Simulation summary

When tetragonal In2BeTe4 [I-4, No. 82] is calculated with r²SCAN+rVV10, the energy of formation is -0.44 eV/atom.
When Bi2TeS2 [R3m] is calculated with r²SCAN, the density is 6.76 g/cm³, the energy above competing phases is 19 meV/atom and the cohesive energy is 2.91 eV/atom.